Mo(110)-(2×1)-O (θ = 1/2, 3-fold hollow sites), surface Mo atom (bonded to H, O and 10 Mo, and to S of the adsorbate; 1.1 Å below the adsorbate-free surface's top heavy atom) beside reacted HexSH (split into C6H13S (on Mo) and H (on Mo)), θ = 0.89 nm⁻² | r²SCAN ΔSCF on r²SCAN+rVV10 geometries (remark: its lab check passed, but had no case like this; other products may be lower) | Mo 3d5/2 core-level binding energy relative to E_F (calibrated against one experimental peak) 228.14 eV | Mo 3d5/2 BE shift from the substrate signal 0.24 eV | Mo 3d5/2 CLS in the initial-state approximation, relative to the substrate peak 0.34 eV | relaxation contribution to the Mo 3d5/2 chemical shift with respect to the substrate peak -0.10 eV